{"compound": "clean cubic TaN(100) in a distorted geometry", "system": "surface Ta atom (bonded to 5 N, and to C of the adsorbate; 0.4 Å below the adsorbate-free surface's top heavy atom; one of 2 alike) beside reacted CF3 (split into CF2 (on Ta) and F (on Ta)), coverage 0.65 per nm²", "method": "RPBE ΔSCF on r2SCAN+rVV10 geometries", "remark": "its lab check passed, but had no case like this; the thin slab distorts; the surface is metastable, as it has a lower form; the slab is probably too thin, so it may be 0.4 eV off; other products may be lower", "E_B(Ta 4f7/2) − E_B(substrate Ta 4f7/2) [eV]": -0.53}
{"compound": "clean Ir(111) surface", "system": "Ta atom (bonded to 5 F, and to Ir of the surface) of intact adsorbed TaF5, coverage 0.98 per nm²", "method": "RPBE ΔSCF on r2SCAN+rVV10 geometries", "remark": "not checked against measurements; less sure for a transition metal in a compound", "XPS chemical shift of Ta 4f7/2 vs. Ta bonded to 5 F in TaF5(g) (adsorbate-free surface work function added) [eV]": -4.20}
{"compound": "a-HfO2 with F coverage of 6.7 nm⁻²", "system": "Ta atom (bonded to 5 Cl, and to F of the surface) of intact adsorbed TaCl5, coverage 0.84 per nm²", "method": "HSE06 ΔSCF on r2SCAN+rVV10 geometries", "remark": "not checked against measurements; one small patch, and a learned potential made the glass; the surface is metastable, as it has a lower form; less sure, as electrons probably drifted into a level that the hole pulls down; less sure for a transition metal in a compound", "shift in Ta 4f7/2 core ionisation energy relative to tantalum attached to 5 Cl in TaCl5 gas [eV]": -0.14}
{"compound": "β-Si3N4(0001) with 6.0 OH and 6.0 NH per nm²", "system": "Ta atom (in C10H31N5Ta, which has no bond to the surface; bonded to 5 N) of reacted Ta(NMe2)5 (turned into C10H31N5Ta (with H from the slab, with no bond to the surface)), coverage 0.67 per nm²", "method": "PBEsol ΔSCF on r2SCAN+rVV10 geometries", "remark": "not checked against measurements; the surface is metastable, as it has a lower form; other products may be lower; less sure for a transition metal in a compound", "Ta 4f7/2 core-level shift vs. Ta bonded to 5 N in gas-phase pentakis(dimethylamido)tantalum [eV]": 1.54}
{"compound": "F-terminated Si(100)-(2×1) (one F per dimer atom)", "system": "Ta atom (bonded to 5 N, and to F of the surface) of intact adsorbed Ta(NMe2)5, coverage 0.85 per nm²", "method": "PBEsol ΔSCF on r2SCAN+rVV10 geometries", "remark": "not checked against measurements; at best metastable, as a reacted form is lower; less sure for a transition metal in a compound", "Ta 4f7/2 core-level shift vs. Ta bonded to 5 N in gas-phase pentakis(dimethylamido)tantalum [eV]": 1.38}
{"compound": "hydroxylated (001) surface of monoclinic ZrO2 with 7.5 bridging OH groups per nm²", "system": "Ta atom (in C12H29N3Ta; bonded to 3 N, and to 3 O of the surface) of the adsorbed product of the step O-H* + Ta(NtBu)(NEt2)3 → O-Ta(NtBu)(NEt2)2* + HNEt2, coverage 0.93 per nm²", "method": "r2SCAN ΔSCF on r2SCAN+rVV10 geometries", "remark": "not checked against measurements; the product may have lower forms; less sure for a transition metal in a compound", "core-level Ta 4f7/2 binding-energy shift (relative to Ta bonded to 4 N in gaseous Ta(NtBu)(NEt2)3) [eV]": 0.34, "initial-state part of the Ta 4f7/2 shift (relative to Ta bonded to 4 N in gaseous Ta(NtBu)(NEt2)3) [eV]": 1.19, "final-state (screening) part of the Ta 4f7/2 shift (relative to Ta bonded to 4 N in gaseous Ta(NtBu)(NEt2)3) [eV]": -0.85}